Simulation summary

r²SCAN ΔSCF on r²SCAN+rVV10 geometries run on amorphous HfO2 with 6.7 OH per nm², F atom (in CHF2; bonded to C) of reacted CF2 (turned into CHF2 (with H from the slab, on Hf and O)), coverage 0.84 per nm² (remark: its lab check passed, but had no case like this; one small patch, and a learned potential made the glass; other products may be lower) finished: F 1s binding energy (referenced to the vacuum level of the adsorbate-free surface, calibrated to one measured line) = 691.46 eV
rev-vdW-DF2 run on Cl-covered (6.6 atoms/nm²), Al/Co-terminated CoAl(110) surface with one H adatom added, supercell area of 0.91 nm² (remark: this method missed its lab check on clean surfaces) finished: formation energy with H₂(g) as the reference state = -0.48 eV, ΔE_ads relative to the clean surface (positive = weaker adsorption) = 0.26 eV
r2SCAN run on amorphous multicomponent oxide with In, Ga and Zn cations in a mole ratio of 3:1:2, Zn atom (neighbours O at 1.91, 1.91, 2.09 and 2.21 Å; nearest metal Ga at 3.12 Å; 2.15 Å from the defect) at an O vacancy (charge +2; the missing O was bonded to 2 In and 1 Zn; nearest metals Zn at 2.2 Å, In at 2.3 Å, In at 2.4 Å, Zn at 2.7 Å and In at 3.0 Å) (remark: not checked against measurements; a learned potential made the glass; includes a lasting rearrangement of the glass; without the cell's charged background, about 0.2 eV higher per unit of positive charge; with the core hole its sign may differ) finished: initial-state zinc 1s core-electron binding energy minus its mean value in the film without defects = 0.20 eV, initial-state chemical shift of the Zn 1s XPS binding energy from the same atom's defect-free value = 0.57 eV
TASK on r²SCAN+rVV10 geometries run on a shorted capacitor of tetragonal (P4mm) KNbO3 (001) between Au(001) electrodes, 16 cation planes thick, ending in NbO2 below and KO above, fcc Au strained to fit the film, abrupt single-domain model, polarized toward the top interface (remark: the same calculation in HSE06 missed its lab check; sensitive to the k-mesh; a band edge is near the Fermi level in r2SCAN+rVV10, so carriers may spill into the film) finished: EC − EF at the interface that the polarisation points away from = 0.37 eV, Schottky barrier for electrons ΦBn (P toward the contact) = 1.67 eV, hole barrier height for polarization directed away from the interface = 2.08 eV, Schottky barrier for holes ΦBp (P toward the contact) = 0.78 eV
LAK on r²SCAN geometries run on amorphous multicomponent oxide with In, Ga and Zn cations in a mole ratio of 1:1:2, H atom (neighbours Zn at 1.68 Å (which has 3 O), In at 1.91 Å (5 O); nearest O at 2.59 and 2.82 Å) at an O vacancy holding one H (charge -1; as H on metal; the missing O was bonded to 2 In and 2 Zn; nearest metals Zn at 1.9 Å, In at 2.1 Å, Zn at 2.7 Å, In at 3.0 Å and Ga at 3.2 Å) (remark: such values missed their lab check, which had only other elements; a learned potential made the glass; metals trap two of the electrons, and in HSE06 such forms are almost never as stable as charge +1) finished: ²H quadrupole coupling constant C_Q = 0.059 MHz, ηQ = 0.41
TASK run on a Ga vacancy near the interface of HfO2 on GaAs(110), 7.1 Å into the GaAs from interface 2, the lower (110) face of GaAs against HfO2, at a site bonded to 4 As (remark: one site in one model; a metastable level in HSE06; the same calculation in HSE06 missed its lab check) finished: -1/-2 CTL relative to the GaAs VBM = 0.32 eV
r2SCAN run on Ti2AlC (space group P63/mmc), P migration by the interstitial mechanism, at the highest saddle for diffusion in three dimensions, P next to 3 Ti and 3 Al, host C displaced off the lattice sites (remark: rough, from a coarse k-mesh) finished: trace of the relaxation volume tensor = 14.1 Å³
PBEsol run on Na at the Σ9 (114)[1-10] symmetric tilt grain boundary in bcc Mo, one solute atom per 0.84 nm² (remark: only its sign in r2SCAN was checked against measurements) finished: Rice-Wang change in work of separation per solute atom, solute left in its as-cleaved position (negative if embrittling) = -1.95 eV
RPBE on rescaled r²SCAN geometries (VASP) run on metallic silver (Ag) (space group Fm3̄m), sulfur on a silver site at a coherent twin boundary (CTB) on (111) (remark: not checked against measurements) finished: segregation energy at the site closest to the fault plane (negative = bound) = -0.014 eV
ωB97M-V/C-PCM//B3LYP-D4 run on Si-H bond cleavage in SiH(SiH₃)₂-H (Si cluster model) by aqueous HF, +1 explicit H2O, [etchant] = 1 M, direct attack, no adduct formed (remark: this method missed its lab check; the change with temperature is unreliable) finished: log10 k (Eyring, per bond, k in s⁻¹, 80 °C, 1 M etchant) = -12.5
PBEsol on HSE06+D3(BJ) geometries run on amorphous SiO2 on monolayer MoS2, S vacancy (charge -1; spin moment 1 μB; 1.5 Å into the monolayer MoS2 from the interface; nearest its centre are S at 0.7 Å, Mo at 2.2 Å and Mo at 2.4 Å) in a stack (remark: atoms' shifts narrowly missed their lab check; one small model of the interface; includes a wider rearrangement of the stack; atoms move off their sites) finished: initial-state contribution to the defect-induced S 2p binding-energy shift of an atom 0.7 Å from the defect's center = -0.48 eV, initial-state contribution to the defect-induced Mo 3d binding-energy shift of an atom 2.2 Å from the defect's center = -0.60 eV, initial-state contribution to the defect-induced Mo 3d binding-energy shift of an atom 2.4 Å from the defect's center = -0.63 eV, initial-state contribution to the defect-induced S 2p binding-energy shift of an atom 2.5 Å from the defect's center = -0.31 eV, initial-state contribution to the defect-induced S 2p binding-energy shift of an atom 2.7 Å from the defect's center = -0.32 eV, initial-state contribution to the defect-induced Mo 3d binding-energy shift of an atom 3.0 Å from the defect's center = -0.37 eV
RPBE run on (303̄2)[12̄10] STGB in hcp Hf (remark: the same calculation in r2SCAN missed its lab check; may depend on the cell's size) finished: interfacial energy of the grain boundary = 0.694 J/m²
HSE06+rVV10 on r²SCAN+rVV10 geometries run on one Ta atom on free-standing pristine monolayer 1H-MoS2, at 4% biaxial tension, where it lands, in a periodic sheet of 81 atoms finished: energy of the highest occupied state referenced to the atom-side vacuum level = -5.32 eV, E_LUMO vs. vacuum level on the side with the atom = -4.75 eV
optB88-vdW//rev-vdW-DF2 run on TiBr₄ on the Al-terminated (110) surface of Al₃Ti precovered with 17.1 H/nm², supercell area of 1.4 nm² (remark: the same calculation in rev-vdW-DF2 missed its lab check on clean surfaces; the program warned about an electronic state; the search may have missed a lower arrangement of the layer; it binds differently on the clean surface) finished: ΔE_ads relative to the clean surface (positive = weaker adsorption) = 0.86 eV
r²SCAN+rVV10//rev-vdW-DF2 run on the reaction MoOCl* → MoO* + Cl* on Mo/Si-terminated tetragonal MoSi2(110) (remark: this method puts whole depositions too far uphill) finished: surface reaction energy ΔE, each adsorbate in its own cell = 1.41 eV
rev-vdW-DF2//r²SCAN+rVV10 run on α-cristobalite SiO₂(101) terminated by 4.9 non-geminal single silanol groups per nm², reaction O-BEt2* + O3 → O-BEt(OOOEt)* (oxidant's insertion; following O-H* + BEt3 → O-BEt2* + C2H6; the grafted B is bonded to one O of the surface), 1.63 nm² supercell (remark: not checked against measurements) finished: energy of reaction, from isolated reactants to product = -3.35 eV
ωB97M-V/SMD//B3LYP-D4 run on TS1 for Al–P cleavage by HCl in the AlP cluster model AlCl₂(H₂O)-PH₂ in aqueous solution, 3 further explicit waters, etchant at 1 mol/L, its parts already together, a path on which the metal first binds the new group; at this point: H transfer finished: WBI(Al–P_leaving) = 0.73, IAO-derived charge of the aluminum center = 1.06 e, IAO partial charge of the leaving phosphorus atom = -0.11 e
ωB97M-V//ωB97X-D3(BJ) run on gas-phase dissociation Te(NEt2)(OH) → Te(OH) + NEt2 (remark: not checked against measurements) finished: BDE(0 K) = 1.92 eV
rev-vdW-DF2 on r²SCAN+rVV10 geometries run on lone lead atom on a free-standing one-layer h-BN membrane with a 21.8° pentagon/heptagon tilt grain boundary of the N-N bonded type (remark: the same calculation in r2SCAN+rVV10 missed its lab check) finished: −ΔE_ads at the most stable site, relative to the free atom = 1.40 eV, energy at the top of the pass-through barrier, relative to the atom far from the sheet = 3.75 eV, most favorable site energy, adatom on the perfect sheet as reference = -0.91 eV, relative energy of the pass-through transition state (zero: adatom on pristine sheet) = 4.24 eV
r²SCAN + harmonic transition-state theory run on regular Zr-O bond near the interface of amorphous-SiO₂-supported orthorhombic Hf₀.₅Zr₀.₅O₂(100), 0.6 Å into the orthorhombic Hf0.5Zr0.5O2 from interface 1, total charge 0, reaction: Zr-O + H2O → Zr-OH + H-O (remark: one path at one site in one model; a route with other bond changes is lower; only H's modes are counted, with one too many at the saddle; no tunnelling; not checked against measurements) finished: hydrogen-to-deuterium isotope effect on the forward reaction rate at 125 °C = 2.6, hydrogen-to-deuterium isotope effect on the forward reaction rate at 400 °C = 1.7, reverse H/D kinetic isotope effect at 125 °C = 2.3, reverse H/D kinetic isotope effect at 400 °C = 1.6
r2SCAN run on non-crystalline In-Zn oxide of metal composition In:Zn = 1:5, Zn atom (bonded to 4 O; to 5 O without the defect; 2.24 Å from the defect) at an O vacancy (charge +2; the missing O was bonded to 1 In and 3 Zn; nearest metals Zn at 2.2 Å, In at 2.3 Å, Zn at 2.3 Å, Zn at 2.5 Å and Zn at 3.3 Å) (remark: not checked against measurements; a learned potential made the glass; without the cell's charged background, about 0.2 eV higher per unit of positive charge; with the core hole its sign may differ) finished: initial-state zinc 1s core-electron binding energy minus its mean value in the film without defects = 0.27 eV, initial-state chemical shift of the Zn 1s XPS binding energy from the same atom's defect-free value = 0.68 eV
r2SCAN run on amorphous In₂O₃ (a-In₂O₃), O atom (bonded to 5 In; to 4 In without the defect; 3.79 Å from the defect) at an O vacancy holding two H (charge +2; as one H on metal and a hydroxyl; the missing O was bonded to 4 In; nearest metals In at 2.1 Å, In at 2.1 Å, In at 2.4 Å, In at 2.6 Å and In at 3.5 Å) (remark: such values missed their lab check; a learned potential made the glass; the sign means little, as η is near 1) finished: ¹⁷O QCC (C_Q) = -1.90 MHz, ηQ = 0.91
PBEsol run on Hf₀.₅Zr₀.₅O₂ (polar orthorhombic, No. 29) doped with Sc on 6.25% of cation sites and H on 3.12% of anion sites, zero stress, single Hf₁₅Zr₁₅Sc₂O₆₂H₂ SQS, homogeneous polarization switching via Pbcm, O ions crossing the cation planes (remark: not checked against measurements) finished: ΔEsw (switching barrier) = 143.5 meV per formula unit, energy difference between the reversed and initial states at fixed dopant positions = 1.0 meV per formula unit, half of the polarisation reversal 2P_s along the c-axis = 65.9 μC/cm2
r²SCAN with a full core hole run on InGaZnO₄ (amorphous, quench rate = 3 K/ps), O atom (neighbours Ga at 1.81 Å (which has 4 O), Ga at 1.82 Å (4 O), Zn at 2.01 Å (5 O)), quenched sample no. 6, free of defects, convolved with a 1 eV broadening function, energies calibrated on the observed peak of ZnO (remark: not checked against measurements; a learned potential made the glass) finished: maximum cross-section σ_max of the 1st of 2 O K-edge absorption peaks = 1.23 Mb, absolute height of the 2nd of 2 peaks in the oxygen K-edge absorption spectrum = 0.51 Mb
RPBE//rev-vdW-DF2 run on CH₃CH₂O adsorbate on Rh(111) precovered with ethylcyclopentadienyl at an areal density of 1.9 nm⁻², supercell area of 1.57 nm² (remark: the same calculation in rev-vdW-DF2 missed its lab check on clean surfaces) finished: formation energy referenced to gas-phase CH₄, H₂O and H₂ = 2.27 eV
r2SCAN run on amorphous multicomponent oxide with In, Ga and Zn cations in a mole ratio of 1:2:1, Zn atom (bonded to 4 O; 3.63 Å from the defect) at interstitial H (charge -1; as H on metal; nearest metals In at 1.7 Å, Ga at 2.5 Å, Ga at 3.1 Å, Ga at 3.1 Å and In at 3.2 Å) (remark: such values missed their lab check; a learned potential made the glass; usually not the lowest form at this charge) finished: ⁶⁷Zn quadrupolar coupling constant C_Q = -25.4 MHz, ηQ = 0.52
RPBE + transition-state theory with a kT/h prefactor run on Ge dangling bond with three Ge back-bonds in the near-interface region of Ge(001) covered by HfO₂, 0.7 Å into the Ge from interface 2, the lower (001) face of Ge against HfO2, total charge 0, reaction: Ge-H + HF → Ge-F + H2 (remark: one path at one site in one model; an end point may not be fully relaxed; more than one step, with one saddle converged; HSE06 and r2SCAN have different tops; not checked against measurements) finished: log10 of the reverse-reaction rate per second with zero-point vibrational energy correction, 125 °C = -3.2, log10 of the reverse-reaction rate per second with zero-point vibrational energy correction, 400 °C = 3.6
HSE06 run on anatase TiO2 (space group I41/amd), N on O's site next to Y on Ti's site, charge -1, spin 1/2, about C2v symmetry, nucleus: O with 3 Ti at 1.92 to 1.99 Å, 2.7 Å from the atom with the most spin, mean of 4 alike (remark: this charge is never the stable one) finished: isotropic part of the ¹⁷O hyperfine tensor = -12.6 MHz, axial component of the ¹⁷O hyperfine tensor, (A∥ − A_iso)/2 = -6.44 MHz, e²qQ/h for ¹⁷O = -1.01 MHz, quadrupolar asymmetry parameter ηQ = 0.76, net spin within the atom's Voronoi cell = 0.039 electrons, s contribution to the site's PAW-sphere spin magnetisation = 0.002 electrons
HISS run on V_O + N near the interface of a-SiO₂ on a-InGaZnO₄ (model 2), z = 0.5 Å into amorphous InGaZnO₄, with z = 0 at interface 1 (remark: one site in one model; includes a wider rearrangement of the stack; a lower structure may be missing; the passivant doesn't stay bonded at the defect; an unsure charge correction; not checked against measurements) finished: E_bind of N (isolated-atom reference, positive = stable against loss of the atom), EF at the amorphous InGaZnO₄ VBM = 7.86 eV
r2SCAN run on zircon-type hafnium(IV) silicate, La_{Hf}–Hᵢ center, charge 0, C1 symmetry, local vibrational mode: the 3rd highest of 4, in a phonon gap (remark: its lab check passed, but had no case like this) finished: H→D isotope shift of the defect's harmonic vibrational frequency = -18.3 cm-1, H/D wavenumber ratio in the harmonic approximation on deuteration of the defect = 1.024, ¹⁶O → ¹⁸O isotope shift of the harmonic frequency for an O atom 0.99 Å from the defect H atom = -12.8 cm-1
binary-encounter-Bethe (BEB) theory on G0W0 levels//ωB97X-D3(BJ) run on gaseous SeO2(OH)2, name: dihydroxodioxoselenium (remark: not checked against measurements) finished: position of the maximum in the electron ionisation cross-section = 94 eV
r²SCAN on HSE06 geometries run on hafnium zirconate (HfZrO₄) (space group Pc), N_{O}–Sr_{Hf} center, polar orthorhombic phase, Hf and Zr in alternate (001) planes, charge 0, spin 1/2, on the O site with 2 Hf and 1 Zr at a mean 2.11 Å, about C1 symmetry, nucleus: Sr with 7 O at 2.34 to 2.93 Å and 1 N at 2.70 Å, part of the defect, 2.7 Å from the atom with the most spin (remark: the isotropic part lacks core polarization) finished: isotropic ⁸⁷Sr hyperfine coupling constant = 0.96 MHz, b(⁸⁷Sr) (hyperfine convention A∥ = a + 2b) = -0.35 MHz